Calculated properties

formula  symmetry  method  remark  result
AgCd₂InS₄  I-42m  DFT-LDA  -  elastic Debye temperature 218.1 K
Mg₂Al₂Se₃Te₂  P-3m1  vdW-DF3-opt2  -  volume 26.1 Å³/atom
TiV3Ru4  Im-3m  r2SCAN meta-GGA  doubtful: the cells may be in different spin or electronic states, so their differences needn't come from the stated change  density of states within about 0.4 eV of the Fermi level 0.935 states/eV per atom; energy of mixing from VRu and TiRu in the Pm-3m structure -11.53 meV/atom
RbNaMg2P2  P4mm  HSE06 hybrid DFT  -  computed smallest direct gap 1.959 eV